{"compound": "Bi6 O12 W1", "space_group": "#148", "system": "Bi interstitial (Bi(i)), defect formation energy minimized over growth conditions", "method": "r2SCAN+rVV10 with HSE06 band edges", "E_form at the VBM (q = +2) [eV]": 0.44}
{"compound": "hcp yttrium", "space_group": "#194", "method": "vdW-DF3-opt2", "G (polycrystalline average) [GPa]": 26.1, "tensile modulus (isotropic) [GPa]": 65.1, "orientation-averaged Poisson's ratio": 0.244, "C12 [GPa]": 24.2, "observed": "shear modulus = 25.8 GPa (hcp), Young's modulus = 63.5 GPa (hcp, 298 K), Poisson's ratio = 0.27 (α), C12 = 28.5 GPa (hexagonal, single crystal, 298 K, adiabatic)"}
{"compound": "Fe1 O8 P2 Ti1", "space_group": "#1", "method": "r2SCAN+U shifted to the HSE06 gap", "threshold energy for direct absorption of 10 per micrometer [eV]": 3.90}
{"compound": "Fe2 Li4 O5", "space_group": "#65", "method": "r2SCAN with spin–orbit coupling", "μ_orb of Fe (spins ∥ [2 −1 0]) [μB]": 0.017, "Fe orbital moment for magnetization along [1 0.21 0] [μB]": 0.017}
{"compound": "Ba1 La2 O5 Zn1", "space_group": "#140", "system": "Y at the Ba position (Y(Ba)), defect formation energy minimized over growth conditions", "method": "r2SCAN with HSE06 band edges", "remark": "further charges may be stable", "formation energy with the Fermi level at midgap [eV]": 1.56}
{"compound": "6H-zinc monosulfide", "method": "r2SCAN", "polaron-renormalized hole effective mass [m0]": 1.4}
{"compound": "La2 Pt3", "space_group": "#64", "method": "r2SCAN", "electric field gradient Vzz at La [×10²¹ V/m²]": -5.20}
{"compound": "SrYCuTe2Se", "space_group": "Cmcm", "method": "r2SCAN+rVV10 and r2SCAN", "polaron-renormalized hole effective mass [m0]": 0.60}
{"compound": "Rb3NpPu2S6", "space_group": "C2/m", "method": "r2SCAN+rVV10 shifted to the HSE06 gap", "index of refraction at 589 nm along a principal axis tilted 3° from a": 3.19, "index of refraction for b-polarized light (589 nm)": 3.70}
{"compound": "Au1 Ba1 Ga1", "space_group": "#187", "method": "r2SCAN", "electric field gradient Vzz at Ba [×10²¹ V/m²]": -7.98, "ηQ(Ba)": 0.23, "Ba quadrupolar coupling magnitude [MHz]": 45.5, "highest-frequency Ba NQR line [MHz]": 23.0, "electric field gradient Vzz at Au [×10²¹ V/m²]": 38.8, "ηQ(Au)": 0.04}
{"compound": "cubic hafnium vanadate", "space_group": "#205", "system": "O vacancy (Vac(O)), Wyckoff 24d, x = 0.06, y = 0.7, z = 0.41", "method": "HSE06", "remark": "further charges may be stable", "(+/2+) thermodynamic transition level above the valence band edge [eV]": 3.06, "(+/2+) thermodynamic transition level below the conduction band edge [eV]": 1.08, "(0/+) thermodynamic transition level above the valence band edge [eV]": 3.39, "(0/+) thermodynamic transition level below the conduction band edge [eV]": 0.75}
{"compound": "Ag2 Au2 Ba1", "space_group": "#139", "method": "r2SCAN", "electric field gradient Vzz at Au [×10²¹ V/m²]": -28.4, "ηQ(Au)": 0.00, "Au quadrupolar coupling magnitude [MHz]": 376, "highest-frequency Au NQR line [MHz]": 188}